First-principles data

## 4H-SiC, complex of silicon-site beryllium and silicon-site phosphorus, 4H polytype, charge -1, on the Si site with 4 C at 1.88 to 1.89 Å and the Si site with 4 C at 1.89 to 1.90 Å
r2SCAN results
C Bader charge (one atom, 1.1 Å from the defect center): -2.50 e
C Bader charge (one atom, 2.1 Å from the defect center): -2.76 e
2-atom average of the C net atomic charge (Bader) at 2.4 Å from the defect center: -2.47 e
4-atom average of the Si net atomic charge (Bader) at 2.6 Å from the defect center: 2.73 e
2-atom average of the C net atomic charge (Bader) at 3.0 Å from the defect center: -2.75 e
C Bader charge (one atom, 3.2 Å from the defect center): -2.49 e